Simulation summary

[LC-ωPBE-D3(BJ)/SMD//B3LYP-D4] H₃PO₄-mediated Al–Sb bond scission in the AlSb model cluster AlCl₂(H₂O)-SbH₂ in water, 1 M etchant, 3 more waters treated explicitly, bond from the metal to the incoming group forms first (remark: this method missed its lab check; includes the metal's uptake of water; the metal may hold too few waters): ΔG of the reactant complex vs. separated reactants (25 °C) = 2.8 kJ/mol, first transition-state free energy with respect to infinitely separated reactants (aluminum–oxygen bond formation and hydrogen transfer, 25 °C) = 21.2 kJ/mol, G_rel of the intermediate after coordination of a new non-water ligand to the metal and before bond cleavage (25 °C, reference: separated reactants) = -31.8 kJ/mol, ΔG(separated reactants → TS2) for Al–Sb bond cleavage with 2 transfers of H at 25 °C = 0.6 kJ/mol, Gibbs energy ΔG of the post-reactive complex relative to the reactants at infinite separation (25 °C) = -109.4 kJ/mol
[LAK on r2SCAN geometries] Ga-Zn-O in the amorphous phase (Ga:Zn at. ratio 5:1), O atom (bonded to 3 Ga; 3.99 Å from the defect) at an O vacancy (charge 0; the missing O was bonded to 3 Ga and 1 Zn; nearest metals Ga at 1.6 Å, Ga at 1.8 Å, Ga at 2.1 Å, Zn at 2.7 Å and Ga at 3.5 Å) (remark: such values missed their lab check; a learned potential made the glass): oxygen-17 quadrupolar coupling C_Q = 4.27 MHz
[r2SCAN on HSE06 geometries] β-Si3N4 (space group P63/m), C on Si's site next to Ti on Si's site, charge +1, spin 1/2, about C1 symmetry, nucleus: Si with 4 N at 1.72 to 1.73 Å, 1.72 Å from the atom with the most spin, the lower in isotropic coupling's size of 2 such (remark: the isotropic part lacks core polarization): isotropic hyperfine interaction with the ²⁹Si nucleus = 30.8 MHz, anisotropic HF interaction constant b for ²⁹Si (defined by A∥ = a + 2b) = 0.69 MHz
[r2SCAN meta-GGA] wurtzite ZnO (space group #186), magnesium–vacancy defect pair (Mg(Zn)–V(O)), M_tot = 0 μ_B at q = +2, M_tot = 1 μ_B at q = +1 (remark: one charge is never the lowest (negative U); the pair isn't bound at some charges; such barriers missed their lab check, and real ones can be far lower): classical hole capture barrier at charge +1 from the configuration coordinate diagram = 0.00 eV